First-principles data

compound  symmetry  method  remark  enthalpy of formation [eV/atom]
MnAsSiO  No. 51  r²SCAN  not the ground state; doubtful: it relaxed to a cell whose proportions differ from the given one's by over 8%  -0.6
Sc2Hf2CoIrCu2  P-4m2  PET-OMat-S (machine-learned potential)  -  -0.5
Mg$_4$RhNi$_2$Ag  No. 166  SevenNet-0 (machine-learned potential)  -  -0.3
MnNiN2  I-42d  AM05  doubtful: it includes the strain energy of another functional's geometry  -0.3
Cu4CoAl5  P4/mmm  GGA-PBEsol  -  -0.3
CuGaBr$_4$  No. 82  r2SCAN-L  doubtful: it relaxed to a cell whose proportions differ from the given one's by over 8%  -0.9
Hf$_3$VS$_2$Se$_6$  No. 156  PET-OMat-S (machine-learned potential)  doubtful: it includes the strain energy of another functional's geometry  -1.2
Ti5NbC3  P31m  r2SCAN+D3(BJ)+SOC  -  -0.7
C12H4I4Se2S4  P-1  optB88-vdW  doubtful: it includes the strain energy of another functional's geometry  0.2
Y2SnC  P63/mmc  SevenNet-l3i5 (machine-learned potential)  -  -0.6
Al$_6$C$_3$N$_2$  No. 166  optB86b-vdW  doubtful: it includes the strain energy of another functional's geometry  -0.6
Bi$_4$SeS  No. 164  DFT-LDA  doubtful: it includes the strain energy of another functional's geometry  -0.2
Mn3CoNi12  P4/mmm  SevenNet-0 (machine-learned potential)  -  0.0
Sr$_2$HfSnSe$_6$  No. 99  GGA-PBEsol  -  -1.1
La2Ru2PbSi  P4mm  HSE  -  -0.6
FeNi  No. 166  SevenNet-l3i5 (machine-learned potential)  -  0.0